formula, space group, case, method, remark, result
pair of neutral Ru and Hg atoms in vacuum, -, "ΔE = E_pair − ΣE_atom, lowest electronic state identified", scalar-relativistic ωB97M-V, not checked against measurements, E_int at R = 2.6 Å -0.212 eV
"hydroxylated monoclinic HfO2(-111), OH_t = 2.3 nm⁻² and OH_br = 2.3 nm⁻² (t = terminal, br = bridging)", -, "etch step *Hf + *OH + HCl(g) → *Hf-Cl + H2O(g) (HCl turning OH into H2O), surface unit cell of 1.31 nm²", r2SCAN+rVV10, not checked against measurements; other bonds change too, "ΔE_rxn (separated reactants → separated products) 1.64 eV; ΔE_rxn (separated reactants → adsorbed products, before desorption) -1.41 eV"
4H-SiC, #186, "antisite C on the Si sublattice neighboring a P substitutional on Si, 4H polytype, charge +1, on the Si site with 4 C at 1.88 to 1.89 Å, atom: Si with 4 C at 1.88 to 1.95 Å, 3.1 Å from the defect", PBEsol ΔSCF on r2SCAN geometries, such values missed their lab check; the frozen core may make Si's shifts 10 to 20% too large, Si 2p BE shift referenced to the same crystallographic site in the pristine host 0.51 eV; Si 2p binding energy minus its site-averaged value in the defect-free lattice 0.49 eV
β-ZrF4(100), -, "reaction Zr* + 4 F* + 2 Hacac(g) → Zr vacancy + ZrF2(acac)2(g) + 2 HF(g) at a top Zr atom (originally bonded to 6 F), 1.54 nm² cell", ωB97M-V//r2SCAN+rVV10, r2SCAN+rVV10 missed its lab check on which materials etch, overall energy of reaction per atom etched 2.89 eV
pair of neutral Kr and La atoms in vacuum, -, for the lowest-energy unrestricted determinant found, scalar-relativistic r2SCAN, "spin-contaminated, so the true ground state's may differ", net number of unpaired electrons at 2.4 Å 1; net number of unpaired electrons at 2.6 Å 1; net number of unpaired electrons at 2.8 Å 1
otherwise clean Si (001)-2×1 surface with +3.0% in-plane lattice strain, -, "reaction PH2* → PH* + H* (decomposition of an adsorbed fragment; the group's H moves to a surface Si atom that is two bonds from its site, and its P atom bonds to a surface Si atom that is two bonds from its site) at the two atoms of one dimer (Si-PH2 and Si-H), surface cell area 2.51 nm²", transition-state theory on r2SCAN+rVV10, this method missed its lab check on barriers; a bare dimer is flat rather than buckled in some state; a spin crossing wasn't calculated; on this stretched face a flat dimer may be lower, "log10[k(400 °C)/s⁻¹], starting from the first state of the path 6.8; log10[k(600 °C)/s⁻¹], starting from the first state of the path 8.1; log10[k(800 °C)/s⁻¹], starting from the first state of the path 8.9; log10[k(1000 °C)/s⁻¹], starting from the first state of the path 9.4"
gaseous ZnH(OMe), -, name: hydrido(methoxo)zinc, CCSD(T)//ωB97X-D3(BJ), not checked against measurements; the ion is at best metastable, adiabatic electron affinity E_ea -0.10 eV; E(neutral) − E(anion) at the anion's equilibrium geometry 0.78 eV
hydroxylated hexagonal La2O3(0001) (10.0 OH/nm²), -, "reaction aniline → NHPh* + H* (by N-H scission), 1.20 nm² surface unit cell", HSE06-D3(BJ)//r2SCAN+rVV10, "r2SCAN+rVV10 missed its lab check on barriers; includes a rearrangement of the surface; the slab has a lower form; the surface has many forms, and lower ones may exist", activation barrier from the adsorbed state 0.36 eV
OH/RuAl(100) adlayer system with Al termination, -, 1.07 nm² surface supercell, rev-vdW-DF2, -, work function for an areal density of 0.9 adsorbates per nm² 3.35 eV; mean atoms-in-molecules (Bader) net charge per adsorbate at 0.9 per square nanometre -0.94 e; work function for an areal density of 3.7 adsorbates per nm² 3.40 eV; mean atoms-in-molecules (Bader) net charge per adsorbate at 3.7 per square nanometre -0.91 e; work function for an areal density of 5.6 adsorbates per nm² 3.46 eV; mean atoms-in-molecules (Bader) net charge per adsorbate at 5.6 per square nanometre -0.91 e
alpha-GaN, -, "vacancy on the N sublattice, total magnetization (μB): 1 for q = +2, 0 for q = +1", HSE06 hybrid DFT, one charge is never the lowest (negative U); such values missed their lab check, "E(q = +2, R_eq of q = +1) − E(q = +2, R_eq of q = +2) 0.81 eV; S_HR in charge state +2, from the geometry of charge state +1 33; effective mode energy in charge state +2, one-dimensional +2/+1 configuration coordinate 21 meV; E(q = +1, R_eq of q = +2) − E(q = +1, R_eq of q = +1) 0.93 eV; S_HR in charge state +1, from the geometry of charge state +2 34; effective mode energy in charge state +1, one-dimensional +2/+1 configuration coordinate 24 meV"
rutile TiO2, -, "(001) thin film under 25% of the strain needed to match the WO2 lattice, space group I-4, parent rutile axes a ≤ b, single-domain state at 0 K, strain held fixed", DFT-LDA, the same calculation in r2SCAN+rVV10 missed its lab check; its symmetry isn't settled; undoped rutile TiO2 comes out much too soft, isotropic average of the static dielectric tensor 298; out-of-plane ε(0) 451; a-axis static dielectric constant 221; static permittivity ε_b 221; static k value in the c direction 451
Ga2O3 in the amorphous phase, -, "Ga atom (neighbours O at 1.82, 1.84, 1.88 and 1.88 Å; nearest metal Ga at 3.11 Å; 4.18 Å from the defect) at an O vacancy (charge +1; the missing O was bonded to 3 Ga; nearest metals Ga at 1.7 Å, Ga at 2.5 Å, Ga at 2.6 Å, Ga at 3.6 Å and Ga at 3.6 Å)", HSE06 on r2SCAN geometries, not checked against measurements; a learned potential made the glass; this method's Ga and In couplings were 30 to 70% too small in two measured radicals; the isotropic part lacks core polarization; this form is never the stable one in HSE06, isotropic hyperfine coupling a_iso of gallium-69 73.4 MHz; ⁶⁹Ga principal hyperfine coupling (smallest in magnitude) 70.6 MHz; intermediate-magnitude principal component of the gallium-69 hyperfine interaction 71.0 MHz; ⁶⁹Ga hyperfine coupling A_zz (largest-magnitude principal value) 78.6 MHz